Simulation summary

| Formula | Symmetry | Case | measured | Theory | Remark | Result |
|---|---|---|---|---|---|---|
| CaF2-type NiSi₂ (110) surface | - | t_film = 3.8 Å | - | DFT (PBEsol) | - | theoretical electronic band gap 0.00 eV |
| VHf₂C₃ (100) surface | C2/m | t_film = 20.3 Å | - | DFT (PBE) | - | DOS within ~0.2 eV of E_F 0.350 states/eV per atom |
| Sc5InN6 | P-3m1 | neutral In-on-Sc antisite (site 3 of 3), 36-atom cell | - | DFT (r2SCAN) | - | mean radial displacement of the defect's first coordination shell (positive outward) 0.063 Å; largest host-atom relaxation distance 0.063 Å |
| TiSi2-type TiGe₂ (001) surface | - | t_film = 11.0 Å | - | WC | - | work function φ 4.17 eV |
| NiPdSi (10-10) surface | P-62m | t_film = 16.0 Å | - | DFT (r2SCAN) | - | DOS within ~0.2 eV of E_F 0.285 states/eV per atom |
| SnNiAuIn | P3m1 | - | - | vdW-DF2 | doubtful: it includes the strain energy of another functional's geometry | ΔH_f 0.06 eV per atom |
| In2GaTe2Se | P3m1 | - | - | PET-OMAD-S (machine-learned potential) | without LO-TO splitting | top zone-centre optical mode 126 cm^-1 |
| Cd₈SSeTe₆ | Pmm2 | - | - | DFT (PBE) | - | length of lattice vector a 4.585 Å; cell length b 18.37 Å; cell length c 6.458 Å |
| YBr₃ | C2/m | free-standing 2D crystal, number of layers: 3 | - | DFT (LDA) | - | CBM depth below vacuum 3.95 eV |
| rhombohedral BaTiO3 | R3m | La substituting for Ba, 25% La | undoped BaTiO3 (P4mm): band gap = 3.4 eV | hybrid DFT (HSE06) | - | theoretical widest band gap in the vicinity of the Fermi level 3.494 eV; theoretical HOMO-LUMO energy gap ΔE_HL 0.000 eV |
| ZrHf₃S₅Se₃ | Pm | free-standing 2D crystal, number of layers: 2 | - | r2SCAN+D3(BJ) | - | cleavage energy 0.35 J m-2 |
| Sn₂ZrHfS₈ | C222 | - | - | HSE06@PBE | - | theoretical electronic band gap 1.69 eV |